Calculated properties

r2SCAN predicts that an O atom (neighbours Zn at 2.00 Å (which has 4 O), Zn at 2.05 Å (4 O), In at 2.11 Å (5 O), In at 2.20 Å (5 O); 2.52 Å from the defect) at interstitial H (charge 0; as H on metal; nearest metals Zn at 1.9 Å, In at 2.1 Å, In at 2.4 Å, Zn at 2.8 Å and In at 3.3 Å) in amorphous In-Ga-Zn oxide (In:Ga:Zn = 3:1:2) (remark: a learned potential made the glass; the structure isn't a minimum in HSE06; this form is never the stable one in HSE06) has a net s spin on the atom (in its PAW sphere) of 0.003 electrons and a net p spin on the atom (in its PAW sphere) of 0.093 electrons. r2SCAN predicts that an O atom (neighbours Ga at 1.90 Å (which has 4 O), In at 2.09 Å (5 O), Ga at 2.15 Å (4 O), In at 2.48 Å (6 O); 2.28 Å from the defect) at an O vacancy (charge +1; the missing O was bonded to 2 In and 2 Ga; nearest metals Ga at 1.8 Å, Ga at 1.9 Å, In at 2.6 Å, In at 2.9 Å and Ga at 3.4 Å) in amorphous In-Ga-O with In:Ga = 2:1 (remark: a learned potential made the glass; this form is never the stable one in HSE06) has a net s spin on the atom (in its PAW sphere) of 0.006 electrons and a net p spin on the atom (in its PAW sphere) of 0.057 electrons. r2SCAN predicts that a Ga atom (neighbours O at 1.80, 1.83, 1.88 and 1.90 Å; nearest metal Zn at 3.11 Å; 4.53 Å from the defect) at an O vacancy (charge +1; the missing O was bonded to 1 Ga and 3 Zn; nearest metals Zn at 1.7 Å, Zn at 2.0 Å, Zn at 2.6 Å, Ga at 2.7 Å and Ga at 3.4 Å) in amorphous multicomponent oxide with In, Ga and Zn cations in a mole ratio of 1:3:6 (remark: a learned potential made the glass; this form is never the stable one in HSE06) has a net s spin on the atom (in its PAW sphere) of 0.002 electrons, a net p spin on the atom (in its PAW sphere) of 0.003 electrons and a net d spin on the atom (in its PAW sphere) of 0.001 electrons. r2SCAN gives a Ga atom (neighbours O at 1.90, 1.91, 1.93, 1.95 and 1.96 Å; nearest metal Ga at 2.89 Å; 4.76 Å from the defect) at an O vacancy holding one H (charge 0; as H on metal; the missing O was bonded to 2 Ga and 1 Zn; nearest metals Ga at 1.9 Å, Ga at 2.0 Å, Zn at 2.3 Å, Ga at 3.2 Å and Ga at 3.3 Å) in amorphous Ga-Zn-O with Ga:Zn = 5:1 (remark: a learned potential made the glass; it may ionize in a larger cell; this form is never the stable one in HSE06) a net s spin on the atom (in its PAW sphere) of 0.003 electrons, a net p spin on the atom (in its PAW sphere) of 0.000 electrons and a net d spin on the atom (in its PAW sphere) of 0.000 electrons. LAK on r²SCAN geometries gives an In atom (neighbours O at 2.13, 2.16, 2.16, 2.20, 2.24 and 2.25 Å; nearest metal Ga at 2.90 Å; 2.87 Å from the defect) at interstitial H (charge 0; as H on metal; nearest metals Zn at 1.7 Å, In at 2.7 Å, In at 2.9 Å, Zn at 2.9 Å and In at 3.5 Å) in amorphous multicomponent oxide with In, Ga and Zn cations in a mole ratio of 5:1:3 (remark: a learned potential made the glass; the structure isn't a minimum in HSE06; this form is never the stable one in HSE06) a net s spin on the atom (in its PAW sphere) of -0.002 electrons, a net p spin on the atom (in its PAW sphere) of -0.003 electrons and a net d spin on the atom (in its PAW sphere) of -0.001 electrons. LAK on r²SCAN geometries predicts that a Zn atom (neighbours O at 1.93, 1.99 and 2.01 Å; nearest metal Zn at 2.69 Å; 2.11 Å from the defect) at an O vacancy holding one H (charge 0; as H on metal; the missing O was bonded to 1 Ga and 2 Zn; nearest metals Ga at 1.8 Å, Zn at 1.9 Å, Zn at 2.1 Å, Zn at 3.0 Å and Ga at 3.4 Å) in amorphous Ga-Zn-O with Ga:Zn = 1:2 (remark: a learned potential made the glass; this form is never the stable one in HSE06) has a net s spin on the atom (in its PAW sphere) of 0.023 electrons, a net p spin on the atom (in its PAW sphere) of 0.040 electrons and a net d spin on the atom (in its PAW sphere) of 0.021 electrons. r2SCAN predicts that an O atom (neighbours In at 2.05 Å (which has 4 O), Zn at 2.06 Å (4 O), In at 2.16 Å (5 O), In at 2.38 Å (6 O); 2.68 Å from the defect) at interstitial H (charge 0; as H on metal; nearest metals Zn at 1.7 Å, Ga at 3.0 Å, Zn at 3.4 Å, In at 3.4 Å and In at 3.5 Å) in amorphous In-Ga-Zn oxide (In:Ga:Zn = 2:1:2) (remark: a learned potential made the glass; the structure isn't a minimum in HSE06; this form is never the stable one in HSE06) has a net s spin on the atom (in its PAW sphere) of 0.004 electrons and a net p spin on the atom (in its PAW sphere) of 0.075 electrons. LAK on r²SCAN geometries gives an O atom (neighbours Ga at 1.89 Å (which has 4 O), Zn at 1.99 Å (4 O), Zn at 2.02 Å (4 O), In at 2.34 Å (5 O); 2.91 Å from the defect) at an O vacancy (charge +1; the missing O was bonded to 1 In, 1 Ga and 1 Zn; nearest metals In at 1.9 Å, Zn at 2.2 Å, Ga at 2.8 Å, Zn at 3.1 Å and Zn at 3.3 Å) in amorphous multicomponent oxide with In, Ga and Zn cations in a mole ratio of 1:1:4 (remark: a learned potential made the glass; it may ionize in a larger cell; this form is never the stable one in HSE06) a net s spin on the atom (in its PAW sphere) of 0.011 electrons and a net p spin on the atom (in its PAW sphere) of 0.038 electrons. HSE06 on r²SCAN geometries gives a Ga atom (neighbours O at 1.81, 1.85, 1.89 and 1.91 Å; nearest metal In at 2.83 Å; 3.72 Å from the defect) at an O vacancy (charge +1; the missing O was bonded to 2 In and 1 Ga; nearest metals In at 1.8 Å, Ga at 2.0 Å, Zn at 3.0 Å, In at 3.1 Å and Ga at 3.4 Å) in low-density a-InGaZnO₄ model with ρ = 4.75 g·cm⁻³ (remark: a learned potential made the glass; this form is never the stable one in HSE06) a net s spin on the atom (in its PAW sphere) of -0.001 electrons, a net p spin on the atom (in its PAW sphere) of -0.002 electrons and a net d spin on the atom (in its PAW sphere) of -0.001 electrons. LAK on r²SCAN geometries gives an In atom (neighbours O at 2.05, 2.06, 2.13, 2.24 and 2.55 Å; nearest metal In at 3.40 Å; 2.56 Å from the defect) at interstitial H (charge 0; as H on metal; nearest metals In at 2.2 Å, In at 2.6 Å, Ga at 2.6 Å, In at 2.7 Å and In at 3.0 Å) in amorphous multicomponent oxide with In, Ga and Zn cations in a mole ratio of 4:1:1 (remark: a learned potential made the glass; the structure isn't a minimum in HSE06; this form is never the stable one in HSE06) a net s spin on the atom (in its PAW sphere) of -0.004 electrons, a net p spin on the atom (in its PAW sphere) of -0.002 electrons and a net d spin on the atom (in its PAW sphere) of 0.002 electrons. HSE06 on r²SCAN geometries predicts that a Ga atom (neighbours O at 1.85, 1.85 and 1.89 Å; nearest metal Ga at 2.82 Å; 1.41 Å from the defect) with the most spin in its sphere at an O vacancy holding one H (charge 0; as H on metal; the missing O was bonded to 3 Ga; nearest metals Ga at 1.4 Å, Ga at 1.8 Å, Ga at 2.6 Å, Ga at 3.4 Å and Ga at 3.5 Å) in Ga₂O₃ in the amorphous state (remark: a learned potential made the glass; this form is never the stable one in HSE06) has a net s spin on the atom (in its PAW sphere) of 0.115 electrons, a net p spin on the atom (in its PAW sphere) of 0.111 electrons and a net d spin on the atom (in its PAW sphere) of 0.011 electrons. LAK on r²SCAN geometries predicts that an O atom (neighbours Ga at 1.82 Å (which has 3 O), Ga at 1.91 Å (5 O), Zn at 1.94 Å (4 O); 3.12 Å from the defect) at an O vacancy (charge +1; the missing O was bonded to 1 In, 1 Ga and 1 Zn; nearest metals Ga at 1.9 Å, Zn at 2.3 Å, In at 2.5 Å, Ga at 3.2 Å and Zn at 3.2 Å) in amorphous multicomponent oxide with In, Ga and Zn cations in a mole ratio of 1:2:1 (remark: a learned potential made the glass; this form is never the stable one in HSE06) has a net s spin on the atom (in its PAW sphere) of 0.007 electrons and a net p spin on the atom (in its PAW sphere) of 0.043 electrons. LAK on r²SCAN geometries predicts that an In atom (neighbours O at 2.13, 2.14, 2.21 and 2.23 Å; nearest metal Zn at 3.04 Å; 2.05 Å from the defect) with the most spin in its sphere at an O vacancy (charge +1; the missing O was bonded to 2 In and 2 Zn; nearest metals Zn at 2.0 Å, In at 2.0 Å, In at 2.4 Å, Zn at 2.8 Å and In at 3.4 Å) in amorphous multicomponent oxide with In, Ga and Zn cations in a mole ratio of 2:1:3 (remark: a learned potential made the glass; it may ionize in a larger cell; this form is never the stable one in HSE06) has a net s spin on the atom (in its PAW sphere) of 0.142 electrons, a net p spin on the atom (in its PAW sphere) of 0.070 electrons and a net d spin on the atom (in its PAW sphere) of 0.001 electrons. HSE06 on r²SCAN geometries gives a Ga atom (neighbours O at 1.81, 1.82 and 2.00 Å; nearest metal Ga at 2.65 Å; 2.53 Å from the defect) with the most spin in its sphere at an O vacancy holding one H (charge 0; as H on metal; the missing O was bonded to 2 Ga and 2 Zn; nearest metals Zn at 1.7 Å, Ga at 2.1 Å, Zn at 2.4 Å, Ga at 2.5 Å and Ga at 3.5 Å) in amorphous Ga-Zn-O with Ga:Zn = 2:1 (remark: a learned potential made the glass; this form is never the stable one in HSE06) a net s spin on the atom (in its PAW sphere) of 0.085 electrons, a net p spin on the atom (in its PAW sphere) of 0.086 electrons and a net d spin on the atom (in its PAW sphere) of 0.019 electrons. LAK on r²SCAN geometries gives an O atom (neighbours Ga at 1.82 Å (which has 3 O), In at 2.08 Å (5 O), In at 2.14 Å (6 O); 3.2 Å from the defect) at an O vacancy holding one H (charge 0; as H on metal; the missing O was bonded to 1 In, 1 Ga and 1 Zn; nearest metals Zn at 1.8 Å, Ga at 1.8 Å, In at 2.5 Å, Ga at 3.1 Å and Zn at 3.2 Å) in amorphous In-Ga-Zn oxide (In:Ga:Zn = 1:3:2) (remark: a learned potential made the glass; this form is never the stable one in HSE06) a net s spin on the atom (in its PAW sphere) of 0.005 electrons and a net p spin on the atom (in its PAW sphere) of 0.048 electrons. r2SCAN gives a Zn atom (neighbours O at 1.87, 1.95, 1.96 and 2.01 Å; nearest metal Zn at 2.88 Å; 2.41 Å from the defect) at an O vacancy (charge +1; the missing O was bonded to 4 Zn; nearest metals Zn at 1.8 Å, Zn at 1.9 Å, Zn at 2.4 Å, Zn at 3.0 Å and Zn at 3.1 Å) in amorphous Ga-Zn-O with Ga:Zn = 1:5 (remark: a learned potential made the glass; this form is never the stable one in HSE06) a net s spin on the atom (in its PAW sphere) of -0.002 electrons, a net p spin on the atom (in its PAW sphere) of -0.002 electrons and a net d spin on the atom (in its PAW sphere) of 0.005 electrons. HSE06 on r²SCAN geometries gives an In atom (neighbours O at 2.07, 2.09, 2.10, 2.14 and 2.39 Å; nearest metal Ga at 3.28 Å; 5.76 Å from the defect) at an O vacancy (charge +1; the missing O was bonded to 2 Ga and 1 Zn; nearest metals Ga at 1.8 Å, Zn at 2.1 Å, Ga at 2.2 Å, Zn at 2.8 Å and Ga at 3.2 Å) in amorphous multicomponent oxide with In, Ga and Zn cations in a mole ratio of 2:3:1 (remark: a learned potential made the glass; it may ionize in a larger cell; this form is never the stable one in HSE06) a net s spin on the atom (in its PAW sphere) of 0.002 electrons, a net p spin on the atom (in its PAW sphere) of 0.001 electrons and a net d spin on the atom (in its PAW sphere) of 0.000 electrons. r2SCAN gives an O atom (neighbours In at 2.16 Å (which has 4 O), In at 2.23 Å (6 O), In at 2.32 Å (6 O), In at 2.34 Å (6 O); 4.51 Å from the defect) at an O vacancy holding one H (charge 0; as H on metal; the missing O was bonded to 4 In; nearest metals In at 2.0 Å, In at 2.2 Å, In at 2.2 Å, In at 2.7 Å and Zn at 3.6 Å) in amorphous In-Zn-O with In:Zn = 2:1 (remark: a learned potential made the glass; it may ionize in a larger cell; this form is never the stable one in HSE06) a net s spin on the atom (in its PAW sphere) of 0.006 electrons and a net p spin on the atom (in its PAW sphere) of 0.067 electrons. LAK on r²SCAN geometries gives an O atom (neighbours Ga at 1.90 Å (which has 3 O), Zn at 1.99 Å (4 O), Zn at 2.04 Å (4 O), Zn at 2.13 Å (4 O); 3.44 Å from the defect) at an O vacancy (charge +1; the missing O was bonded to 1 Ga and 3 Zn; nearest metals Ga at 1.9 Å, Zn at 2.5 Å, Zn at 2.6 Å, Zn at 2.7 Å and Ga at 3.6 Å) in amorphous Ga-Zn oxide (Ga:Zn = 1:1) (remark: a learned potential made the glass; this form is never the stable one in HSE06) a net s spin on the atom (in its PAW sphere) of 0.008 electrons and a net p spin on the atom (in its PAW sphere) of 0.067 electrons. LAK on r²SCAN geometries predicts that an O atom (neighbours Ga at 1.98 Å (which has 5 O), In at 2.11 Å (5 O), In at 2.31 Å (5 O), In at 2.33 Å (4 O); 2.78 Å from the defect) at an O vacancy (charge +1; the missing O was bonded to 2 In and 1 Ga; nearest metals In at 2.0 Å, In at 3.0 Å, Ga at 3.1 Å, Ga at 3.2 Å and Ga at 3.3 Å) in amorphous In-Ga oxide (In:Ga = 1:1) (remark: a learned potential made the glass; this form is never the stable one in HSE06) has a net s spin on the atom (in its PAW sphere) of 0.008 electrons and a net p spin on the atom (in its PAW sphere) of 0.057 electrons. HSE06 on r²SCAN geometries predicts that a Zn atom (neighbours O at 1.95, 1.98, 2.01 and 2.34 Å; nearest metal Zn at 2.79 Å; 2.11 Å from the defect) at an O vacancy (charge +1; the missing O was bonded to 1 In and 3 Zn; nearest metals In at 1.9 Å, Zn at 2.0 Å, Zn at 2.1 Å, Zn at 2.3 Å and Zn at 3.4 Å) in amorphous In-Zn-O with In:Zn = 1:3 (remark: a learned potential made the glass; it may ionize in a larger cell; this form is never the stable one in HSE06) has a net s spin on the atom (in its PAW sphere) of 0.010 electrons, a net p spin on the atom (in its PAW sphere) of 0.009 electrons and a net d spin on the atom (in its PAW sphere) of 0.003 electrons. HSE06 on r²SCAN geometries predicts that an O atom (neighbours Zn at 1.99 Å (which has 4 O), Zn at 2.02 Å (4 O), Zn at 2.07 Å (4 O), In at 2.25 Å (5 O); 3.0 Å from the defect) at an O vacancy (charge +1; the missing O was bonded to 2 In and 1 Zn; nearest metals Zn at 1.7 Å, In at 1.8 Å, In at 2.3 Å, In at 3.3 Å and Zn at 3.6 Å) in amorphous In-Zn-O with In:Zn = 1:2 (remark: a learned potential made the glass; this form is never the stable one in HSE06) has a net s spin on the atom (in its PAW sphere) of 0.005 electrons and a net p spin on the atom (in its PAW sphere) of 0.080 electrons. r2SCAN gives a Ga atom (neighbours O at 1.83, 1.83, 1.91 and 1.92 Å; H at 1.95 Å; nearest metal Ga at 3.04 Å; 1.95 Å from the defect) at interstitial H (charge 0; as H on metal; nearest metals In at 1.9 Å, Ga at 2.0 Å, Zn at 2.4 Å, In at 3.5 Å and Zn at 3.6 Å) in amorphous multicomponent oxide with In, Ga and Zn cations in a mole ratio of 3:1:1 (remark: a learned potential made the glass; the structure isn't a minimum in HSE06; this form is never the stable one in HSE06) a net s spin on the atom (in its PAW sphere) of -0.008 electrons, a net p spin on the atom (in its PAW sphere) of 0.000 electrons and a net d spin on the atom (in its PAW sphere) of 0.017 electrons. r2SCAN gives an In atom (neighbours O at 2.09, 2.13, 2.14, 2.15 and 2.24 Å; nearest metal Ga at 2.98 Å; 2.21 Å from the defect) at an O vacancy (charge +1; the missing O was bonded to 1 In and 2 Ga; nearest metals Ga at 1.7 Å, Ga at 2.2 Å, In at 2.2 Å, In at 3.2 Å and Ga at 3.2 Å) in amorphous In-Ga oxide (In:Ga = 3:1) (remark: a learned potential made the glass; this form is never the stable one in HSE06) a net s spin on the atom (in its PAW sphere) of 0.010 electrons, a net p spin on the atom (in its PAW sphere) of 0.020 electrons and a net d spin on the atom (in its PAW sphere) of 0.016 electrons. HSE06 on r²SCAN geometries gives a Ga atom (neighbours O at 1.86, 1.88, 1.88, 2.10 and 2.12 Å; nearest metal Ga at 2.88 Å; 5.93 Å from the defect) at an O vacancy holding one H (charge 0; as H on metal; the missing O was bonded to 2 Ga; nearest metals Ga at 1.8 Å, Ga at 2.5 Å, Zn at 2.7 Å, Ga at 2.8 Å and Zn at 3.0 Å) in amorphous multicomponent oxide with In, Ga and Zn cations in a mole ratio of 1:4:1 (remark: a learned potential made the glass; this form is never the stable one in HSE06) a net s spin on the atom (in its PAW sphere) of 0.003 electrons, a net p spin on the atom (in its PAW sphere) of 0.003 electrons and a net d spin on the atom (in its PAW sphere) of 0.001 electrons.